compound	space group	system	method	remark	result
Fe⁺ + Br + 2e⁻ channel of gas-phase FeBr electron ionization	-	-	PBE0-D3(BJ)//ωB97X-D3(BJ)	not checked against measurements; includes a large, rough spin-orbit shift; a ground state's spin is unsure	Eth (thermochemical, 0 K) 10.76 eV
monoclinic hafnium oxide	-	Pd_Hf defect, net spin 0 μB at charge -2 and 1 μB at charge -3	HISS	such barriers missed their lab check, and real ones can be far lower	classical electron capture barrier at charge -2 from the configuration coordinate diagram 0.00 eV; Marcus barrier for electron capture in charge state -2 0.00 eV
amorphous SiBCN with 8 at.% H (Si28B24N54C8H10 model)	-	one H2 molecule, at one cell's lowest site, centred 2.53 Å from the nearest atom of the undisturbed glass, closest contact H to H 2.51 Å	r2SCAN on r2SCAN+rVV10 geometries	not checked against measurements; the glass is a bond-switching model; for the intact gas, which may also react with the glass	solution energy (relative to the free gas, negative if bound) -0.06 eV
Re2Al	I4/mmm	Re vacancy	PBEsol + defect scattering theory	not checked against measurements	direction-averaged residual resistivity per atomic percent in the dilute limit 28.3 μΩ cm per at.%
F2 adsorbed on amorphous InGaZnO4 with 6.9 OH per nm²	-	coverage 0.86 per nm², reacted: split into F (on Ga and Zn) and F (on Ga), 1 F-F bond opened	HSE06-D3//r2SCAN+rVV10	not checked against measurements; one small patch, and a learned potential made the glass; the surface is metastable, as it has a lower form	E_ads for reactive adsorption from the gas phase (negative if exothermic) -3.53 eV
pyrrole adsorbed on bare θ-TaN(0001), ending in Ta	-	coverage 1.12 per nm², intact	r2SCAN+rVV10	the surface is metastable, as it has a lower form	minimum C-Ta distance between adsorbate C and surface Ta 2.12 Å; minimum N-Ta distance between adsorbate N and surface Ta 2.11 Å; largest change in d(C–C) from the free to the adsorbed molecule 0.179 Å; largest-magnitude change in C-N bond length on adsorption (signed) 0.134 Å; largest-magnitude change in C-H bond length on adsorption (signed) 0.034 Å
α-cristobalite SiO2(101) with 4.9 single silanols per nm²	-	surface O atom (bonded to Si, and to C of the adsorbate; 0.3 Å below the adsorbate-free surface's top heavy atom) beside reacted CH2 (turned into CH3 (with H from the slab, on O)), coverage 0.61 per nm²	r2SCAN ΔSCF on r2SCAN+rVV10 geometries	its lab check passed, but had no case like this; other products may be lower	O 1s binding energy (referenced to the vacuum level of the adsorbate-free surface, calibrated to one measured line) 538.25 eV; ΔEB(O 1s) relative to the substrate line 0.28 eV; O 1s core-level shift excluding final-state screening, relative to the same line of the substrate 0.13 eV; final-state contribution to the O 1s core-level shift relative to the substrate peak 0.15 eV
N on O's site in amorphous In-Ga oxide (In:Ga = 2:1)	-	at an O site originally bonded to In at 2.14 Å, In at 2.16 Å, In at 2.20 Å, In at 2.38 Å	HISS	a learned potential made the glass; not checked against measurements, and a related check on crystals missed; a single hole may be bound too weakly; one site in one model	(+/0) level's depth below the conduction band minimum 0.74 eV; (0/−) level's depth below the conduction band minimum 1.30 eV; (+/0) level relative to the valence band maximum 2.64 eV; (0/−) level relative to the valence band maximum 2.08 eV
an O vacancy in amorphous Ga-Zn oxide (Ga:Zn = 1:5)	-	mean over sites	HSE06 (relaxed in HSE06)	a learned potential made the glass; probably too shallow; leaves out levels buried in the valence band, so may be too shallow	occupied KS defect level relative to the CBM, charge state 0 -1.60 eV
c-indium oxide	-	B_In defect, C2-symmetric In site, neutral, B relaxed off the site, like an interstitial beside a vacancy, 1e20 defects/cm³	r2SCAN + T-matrix and Boltzmann transport	this method missed its lab check	average rate of phonon scattering by defects at 0.5 THz 0.19 ns⁻¹; average rate of phonon scattering by defects at 1 THz 3.3 ns⁻¹; average rate of phonon scattering by defects at 1.5 THz 25 ns⁻¹; average rate of phonon scattering by defects at 2 THz 98 ns⁻¹; average rate of phonon scattering by defects at 3 THz 130 ns⁻¹; average rate of phonon scattering by defects at 4 THz 120 ns⁻¹
wurtzite ZnO	P63mc	interstitial Ti	r²SCAN	the spin is unsure; a lower state may be missing	no. of unpaired e⁻ (charge +4) 0.0; no. of unpaired e⁻ (charge +3) 1
diamond cubic silicon	-	Ge_Si–F_i complex, charge -1, atom: F with 1 Si at 1.88 Å, part of the defect	PBEsol ΔSCF on r2SCAN geometries	such values missed their lab check, which had only other elements; one k-point can split like atoms by about 0.3 eV	F 1s core-level shift with respect to the fluorine interstitial in the +1 charge state -4.25 eV
zinc-blende gallium arsenide	-	vanadium dopant on a Ga site, net spin 2 μB at charge 0 and 3 μB at charge -1	HISS	such barriers missed their lab check, and real ones can be far lower	Marcus barrier for electron capture in charge state 0 0.21 eV; Marcus-theory energy barrier to hole capture, initial charge -1 1.22 eV
amorphous In-Ga mixed oxide with a molar In-to-Ga ratio of 1:2	-	Ga atom (bonded to 4 O; 3.41 Å from the defect) at interstitial H (charge -1; as a hydroxyl; nearest metals Ga at 2.3 Å, Ga at 2.5 Å, In at 2.7 Å, Ga at 2.9 Å and In at 3.1 Å)	r²SCAN	not checked against measurements; a learned potential made the glass; metals trap two of the electrons, and in HSE06 such forms are almost never as stable as charge +1; without the cell's charged background, about 0.2 eV higher per unit of positive charge; with the core hole its sign may differ	initial-state Ga 1s core-level shift (CLS) from the mean Ga binding energy in the defect-free film 0.12 eV; Ga 1s BE shift (initial state only, same atom, defective minus pristine) -0.14 eV
the aqueous cleavage of the Si-N bond of Si(OH)2-NH in the ring Si(OH)2NH(SiH2NH) (a cluster model of silicon nitride) by OH⁻	-	3 further explicit waters, etchant at 1 mol/L, an alternative to the lowest path found, direct path with no adduct	ωB97M-V/C-PCM//B3LYP-D4	this method missed its lab check; ωB97M-V's Si-N barriers are far below those from measured etch rates	Gibbs energy of activation at 25 °C taken as the largest increase from the reactants or any preceding minimum 56.7 kJ mol⁻¹
a C dangling bond (backed by three Si, a C adatom over a second-layer C) near the interface of SiO2 on the polar faces of 4H-SiC	-	0.4 Å into the amorphous SiO2 from interface 1, the Si face, (0001), of 4H-SiC against SiO2	HISS	one site in one model; the same calculation in HSE06 missed its lab check	effective U for charge state 0 0.95 eV
free pair of neutral magnesium and gallium atoms	-	lowest electronic state found, classical scattering by the repulsive part of the potential, by centre-of-mass energy	scalar-relativistic ωB97M-V	not checked against measurements	cross section for momentum transfer at an energy of 100 eV 2.96 Å²; cross section for momentum transfer at an energy of 300 eV 1.74 Å²; cross section for momentum transfer at an energy of 1000 eV 0.843 Å²; cross section for momentum transfer at an energy of 3000 eV 0.386 Å²
gaseous Mo(NtBu)H2	-	name: (tert-butylimido)dihydridomolybdenum	r2SCAN-D4//ωB97X-D3(BJ)	the singlet is spin-contaminated, so the true gap is probably about twice this	electronic energy of the singlet state with respect to the triplet state 0.26 eV
ytterbium-doped ZrO2, monoclinic P21/c polymorph, 12.5% cation-site substitution, 3.12% of O sites vacant as compensation	-	stress-free, one quasi-random Zr28Yb4O62 cell	GGA-PBEsol	-	average clamped static dielectric constant 19.6; minimum principal static dielectric constant (clamped, constant strain) 16.6; middle principal static relative permittivity at fixed strain 20.7; ε_max^S (static, largest principal value) 21.5
Al3Ni	Pnma	Ni_Al defect, the 4c Al site	RPBE + defect scattering theory	not checked against measurements	direction-averaged residual resistivity per atomic percent in the dilute limit 19.6 μΩ cm per at.%
gas-phase reaction InF3(C2H4) → InF3 + C2H4	-	-	r2SCAN-D4//PBE0-D3(BJ)	this method missed its lab check	DH_298 (bond dissociation enthalpy) 75.0 kJ mol⁻¹
Sc2Ni	Fd-3m	r2SCAN structure	PBEsol + Boltzmann transport with a constant mean free path	the same calculation in r2SCAN missed its lab check	295 K Hall concentration (unsigned, from the mean Hall coefficient) 1.55 ×10²² cm⁻³; 295 K Hall mobility per nm of MFP 0.581 cm²/Vs
an isolated pair of neutral B and Cu atoms	-	lowest electronic state found, relative to the separate atoms	scalar-relativistic ωB97M-V	not checked against measurements	interatomic potential at 0.8 Å 53.16 eV; interatomic potential at 0.9 Å 31.48 eV; interatomic potential at 1 Å 18.94 eV; interatomic potential at 1.1 Å 11.22 eV; interatomic potential at 1.2 Å 6.283 eV; interatomic potential at 1.3 Å 2.949 eV
CN adsorbed on Al-terminated γ-TiAl(110)	-	1.37 nm² cell	rev-vdW-DF2	the surface itself rearranges	work function for an areal density of 4.4 adsorbates per nm² 4.17 eV; q_Bader per adsorbate (average, 4.4 nm⁻²) -2.77 e; work function for an areal density of 8.8 adsorbates per nm² 4.83 eV